Computed values

## GaMn2Ta in P4/mmm, +1.2% (001) biaxial strain
rMS-RPBEl results
density of states within about 0.2 eV of the Fermi energy: 0.519 states/eV per atom
⟨vF⟩: 2.471 10⁵ m/s
DOS spin polarization near EF: -87.50 %
highest spin magnetic moment among all atomic sites: 1.238 μB
E_strained − E_unstrained: 1.283 meV/atom
mean in-plane normal stress in the tension-positive convention: 1.150 GPa

## L10 FeNi in P4/mmm
DFT-r2SCAN results
density of states within about 0.2 eV of the Fermi energy: 0.602 states/eV per atom
⟨vF⟩: 5.211 10⁵ m/s
DOS spin polarization near EF: -55.85 %
highest spin magnetic moment among all atomic sites: 2.899 μB
expt.: Fe0.5Ni0.5 (alloy, Fm-3m): ordered moment = 2.6 μB (for Fe, neutron diffraction and magnetometry)

## layered perovskite RuSr2O4, pressurized to 10 GPa
DFT-r2SCAN results
density of states within about 0.2 eV of the Fermi energy: 0.443 states/eV per atom

## HfMo7 in P4/mmm
DFT (LDA) results
density of states within about 0.2 eV of the Fermi energy: 0.521 states/eV per atom

## UNaK2F6 in Fm-3m
DFT-r2SCAN results
remark: doubtful
density of states within about 0.2 eV of the Fermi energy: 0.923 states/eV per atom
DOS spin polarization near EF: 95.62 %

## PtFe3 in P4/mmm
DFT (LDA) results
density of states within about 0.2 eV of the Fermi energy: 1.079 states/eV per atom
⟨vF⟩: 2.405 10⁵ m/s
DOS spin polarization near EF: -45.85 %
highest spin magnetic moment among all atomic sites: 2.697 μB
energy relative to the P2/m phase: -29.63 meV/atom
expt.: PtFe3 (Cu3Au type, Pm-3m): ordered moment = 2.7 μB (for Fe, 4.2 K, atomically ordered)

## Pd4Sr2As3 in I-4m2, +0.5% (001) biaxial strain
DFT-r2SCAN results
density of states within about 0.2 eV of the Fermi energy: 0.383 states/eV per atom
E_strained − E_unstrained: 0.301 meV/atom
mean in-plane normal stress in the tension-positive convention: 0.676 GPa

## Ta2TiGe6 in C222, uniaxially strained by +2.4% along [001]
DFT-PBEsol results
density of states within about 0.2 eV of the Fermi energy: 0.271 states/eV per atom
uniaxial stress (tension positive): 8.243 GPa

## Cr2TiHf3Si4 in Amm2
HSEsol+SOC results
density of states within about 0.2 eV of the Fermi energy: 0.245 states/eV per atom

## Pd4NbTa in Cmmm, -1% (001) biaxial strain
HSEsol results
density of states within about 0.2 eV of the Fermi energy: 0.340 states/eV per atom
E_strained − E_unstrained: 4.999 meV/atom
mean in-plane normal stress in the tension-positive convention: -5.213 GPa

## Y4Li2InGa in R-3m
MS0 results
density of states within about 0.2 eV of the Fermi energy: 0.701 states/eV per atom

## InB3N3Sb in P3m1
DFT (LDA) results
density of states within about 0.2 eV of the Fermi energy: 0.092 states/eV per atom

## TaZrSe2Te2 in P-3m1, pressurized to 1 GPa
optB86b-vdW results
density of states within about 0.2 eV of the Fermi energy: 0.487 states/eV per atom

## Bi2Ru in Pnnm
SCAN results
density of states within about 0.2 eV of the Fermi energy: 0.142 states/eV per atom
energy relative to the C2/m phase: -60.20 meV/atom

## PtAgRu6 in P4/mmm
DFT-HSE06 results
density of states within about 0.2 eV of the Fermi energy: 0.920 states/eV per atom

## CoRu6Mo in Cmm2, uniaxially strained by +1.6% along [010]
DFT (LDA) results
density of states within about 0.2 eV of the Fermi energy: 1.018 states/eV per atom